Calculated properties

formula & case & theory & remark & result \\
\hline
amorphous HfO2 on amorphous InGa3Zn2O8 & Ga atom (bonded to 3 O at 1.82 to 1.87 Å and 1 N at 1.97 Å; bonded to the added N; 6.7 Å into the amorphous InGa3Zn2O8 from the interface) at an O vacancy with added N (charge +1; 6.7 Å into the amorphous InGa3Zn2O8 from the interface) in a stack & hybrid DFT (HSE06) & one small model of the interface; includes a wider rearrangement of the stack & intrinsic-atomic-orbital (IAO) charge of Ga (ground state) 1.03 e \\
gaseous SiEt2 & - & PBE0-D3(BJ) & - & Si-C distance (centre to ligand) 1.899 Å; intrinsic atomic orbital charge on the central Si 0.56 e; Bader charge on the central Si 1.41 e \\
fully OH-covered Si-face 4H-SiC(0001) surface (one OH on each surface Si) & band of the Si-O stretch of OH bonded to Si (mixed with the motion of the slab's own bonds; 2 modes per cell) at the reacting site before the step O-H* + SiMe3(NMe2) → O-SiMe3* + HNMe2, cell covering 1.0 square nanometres & rev-vdW-DF2 & an idealized termination & harmonic wavenumber (intensity-weighted mean) 834 cm-1 \\
beta-Si3N4 & H interstitial defect, total magnetization (μB): 0 for q = +1, 1 for q = 0, metastable minimum for q = 0 & DD-r2SCAN & one charge is never the lowest (negative U); from an extrapolated curve; such values missed their lab check & relaxation energy (charge 0, from the geometry of charge +1) 1.20 eV; Huang Rhys factor (charge 0, from the geometry of charge +1) 20 \\